First-principles data

The band of the O-H stretch of hydrogen-bonded OH bonded to Si (the lower in wavenumber of 2 such; one mode per cell) at the reacting site after the step Si-O-H* + HfCl4 → Si-O-HfCl3* + HCl (earlier: SiCl4 binds at O-H and loses Cl as HCl, then H2O replaces the grafted group's Cl with OH, releasing HCl (three times)) on α-cristobalite SiO2(101) surface with 4.9 single silanol groups per nm² (A_cell = 1.6 nm²) was studied in rev-vdW-DF2 (remark: such values missed their lab check in r2SCAN+rVV10; the product may have lower forms), where its harmonic wavenumber equals 3220 1/cm.
Within rev-vdW-DF2, the band of the rock of CH3 bonded to C (the 2nd highest in wavenumber of 4 such; 4 modes per cell) at the reacting site after the step N-H* + Mo(NtBu)2(NMe2)2 → N-Mo(NtBu)2(NMe2)* + HNMe2 on NH2/NH-terminated β-Si3N4(0001) (6.0 NH2 nm⁻², 6.0 NH nm⁻²) (A_cell = 1.5 nm²) (remark: such values missed their lab check in r2SCAN+rVV10; the product may have lower forms) is found to have an intensity-weighted average harmonic wavenumber of 1009 1/cm.
Within RPBE at r2SCAN's lattice, a complex of Y at the Hf position and C at the O position in polar orthorhombic HfO2 in Pca21, #29 (charge -1, at a 4-fold site of O, C1 symmetry, local vibrational mode: the only one, an asymmetric Hf-C-Hf stretch) (remark: its lab check passed, but had no case like this) is found to have a harmonic wavenumber of 851 1/cm.